compound & symmetry & theory & remark & result \\
\hline
As3 Ba2 Bi1 Fe2 Rh2 & C2 & MACE-MPA-0 (machine-learned potential) & doubtful: it relaxed to a cell whose proportions differ from the given one's by over 8% & shear modulus (Hill average) 22.25 GPa; Young's modulus (Hill average) 59.15 GPa; Poisson's ratio (Hill average) 0.329; longitudinal speed of sound in a polycrystal 3.397 km/s; transverse speed of sound in a polycrystal 1.715 km/s; elastic Debye temperature 202.7 K \\
Cs1 Li1 O4 S1 & F-43m & SevenNet-0 (machine-learned potential) & - & shear modulus (Hill average) 15.18 GPa; Young's modulus (Hill average) 40.04 GPa; elastic constant C11 50.49 GPa; elastic constant C12 30.16 GPa; elastic constant C44 19.85 GPa; Poisson's ratio (Hill average) 0.319 \\
As3 Ga8 P1 Sb4 & R3m & PET-MAD-S 1.6 (machine-learned potential) & - & shear modulus (Hill average) 36.20 GPa; Young's modulus (Hill average) 89.74 GPa; elastic constant C11 109.8 GPa; elastic constant C12 33.50 GPa; elastic constant C13 26.83 GPa; elastic constant C33 123.4 GPa \\
Au2 Ca2 P1 Sb1 & P3m1 & SevenNet-l3i5 (machine-learned potential) & - & shear modulus (Hill average) 16.79 GPa; Young's modulus (Hill average) 45.49 GPa; elastic constant C11 107.0 GPa; elastic constant C12 76.95 GPa; elastic constant C13 32.56 GPa; elastic constant C33 46.40 GPa \\
Ba2AlNbO6 & Fm-3m & SOGGA & - & shear modulus (Hill average) 106.1 GPa; Young's modulus (Hill average) 264.9 GPa; elastic constant C11 281.6 GPa; elastic constant C12 122.4 GPa; elastic constant C44 128.6 GPa \\
Sn7Se2Te5 & C2/m & MACE-MPA-0 (machine-learned potential) & - & shear modulus (Hill average) 19.84 GPa; Young's modulus (Hill average) 50.91 GPa; Poisson's ratio (Hill average) 0.283; longitudinal speed of sound in a polycrystal 3.256 km/s; transverse speed of sound in a polycrystal 1.792 km/s; elastic Debye temperature 188.8 K \\
Cu1 Ir1 Nb1 Ru1 & Pmmm & SevenNet-l3i5 (machine-learned potential) & doubtful: it relaxed to a cell whose proportions differ from the given one's by over 8% & shear modulus (Hill average) 62.29 GPa; Young's modulus (Hill average) 173.5 GPa; Poisson's ratio (Hill average) 0.393; longitudinal speed of sound in a polycrystal 5.270 km/s; transverse speed of sound in a polycrystal 2.215 km/s; elastic Debye temperature 304.4 K \\
Mg3 Nb1 O8 Sb1 & R3m & GGA-PBEsol & - & shear modulus (Hill average) 54.74 GPa; Young's modulus (Hill average) 141.7 GPa; highest zone-centre vibration of the computed cell 849.7 cm⁻¹; energy of mixing from Mg3Sb2O8 and Mg3Nb2O8 in the R-3m structure -1.198 meV/atom; Poisson's ratio (Hill average) 0.294; longitudinal speed of sound in a polycrystal 6.502 km/s \\
N1 O1 Zr3 & R-3 & SevenNet-l3i5 (machine-learned potential) & - & shear modulus (Hill average) 73.17 GPa; Young's modulus (Hill average) 197.2 GPa; elastic constant C11 292.3 GPa; elastic constant C12 145.6 GPa; elastic constant C13 182.6 GPa; elastic constant C33 357.9 GPa \\
InGaBAlAs4 & Pm & PET-OMAD-S (machine-learned potential) & - & shear modulus (Hill average) 36.26 GPa; Young's modulus (Hill average) 92.74 GPa; Poisson's ratio (Hill average) 0.279; Vickers hardness (empirical estimate) 5.475 GPa; longitudinal speed of sound in a polycrystal 4.853 km/s; transverse speed of sound in a polycrystal 2.688 km/s \\
Ca2AgAs & Fm-3m & GGA-PBEsol & - & shear modulus (Hill average) 30.72 GPa; Young's modulus (Hill average) 76.70 GPa; elastic constant C11 100.7 GPa; elastic constant C12 25.86 GPa; elastic constant C44 26.91 GPa; Poisson's ratio (Hill average) 0.248 \\
Mg3 Pd6 Ti2 Zr1 & Immm & PET-MAD-S 1.6 (machine-learned potential) & - & shear modulus (Hill average) 29.94 GPa; Young's modulus (Hill average) 82.58 GPa; highest zone-centre vibration of the computed cell 290.9 cm⁻¹; energy of mixing from MgZrPd2 and MgTiPd2 in the Fm-3m structure 2.867 meV/atom; Poisson's ratio (Hill average) 0.379; longitudinal speed of sound in a polycrystal 4.481 km/s \\
FrFeF6 & R-3m & HSE03 & - & shear modulus (Hill average) 4.75 GPa; Young's modulus (Hill average) 12.53 GPa; elastic constant C11 19.93 GPa; elastic constant C12 8.52 GPa; elastic constant C13 5.53 GPa; elastic constant C33 24.17 GPa \\
Au1 Ni5 & P4/mmm & EAM (force field) & - & shear modulus (Hill average) 54.85 GPa; Young's modulus (Hill average) 146.8 GPa; elastic constant C11 244.9 GPa; elastic constant C12 87.52 GPa; elastic constant C13 131.6 GPa; elastic constant C33 172.2 GPa \\
Hf1 Ir1 Rh1 Sn1 & I-4m2 & PET-OMAD-S (machine-learned potential) & - & shear modulus (Hill average) 82.33 GPa; Young's modulus (Hill average) 217.1 GPa; elastic constant C11 272.0 GPa; elastic constant C12 162.5 GPa; elastic constant C13 156.4 GPa; elastic constant C33 303.9 GPa \\
N5 Nb2 Ta1 & Cmc21 & PET-OMat-S (machine-learned potential) & - & shear modulus (Hill average) 87.74 GPa; Young's modulus (Hill average) 231.6 GPa; highest zone-centre vibration of the computed cell 836.3 cm⁻¹; energy of mixing from Ta3N5 and Nb3N5 in the Cmcm structure 2.775 meV/atom; Poisson's ratio (Hill average) 0.320; longitudinal speed of sound in a polycrystal 6.939 km/s \\